First-principles data

Task: estimate the HSE06 result for N on O's site next to N on O's site in rutile SnO2 (space group P42/mnm) (charge +1, spin 1/2, about C1 symmetry, nucleus: Sn with 4 O at 1.96 to 2.08 Å and 2 N at 2.09 to 2.14 Å, 2.09 Å from the atom with the most spin) (remark: this charge is never the stable one; the isotropic part lacks core polarization).
Answer: smallest-magnitude principal value of the ¹¹⁹Sn hyperfine tensor 307 MHz, ¹¹⁹Sn hyperfine A-tensor eigenvalue with the second-largest absolute value 347 MHz and tin-119 hyperfine tensor eigenvalue with the largest absolute value 354 MHz